Within r2SCAN ΔSCF on r2SCAN+rVV10 geometries, an O atom (in CH3O; bonded to C, and to 3 Zn of the surface) of the adsorbed product of the step OH* + MeOH → OMe* + H2O on ZnO(0001) (wurtzite, hydroxylated, 5.6 bridging OH/nm²) (coverage 0.92 per nm²) (remark: the slab has an unscreened polarization field; the product may have lower forms) is found to have a ΔBE_final(O 1s) vs. substrate peak of 0.76 eV.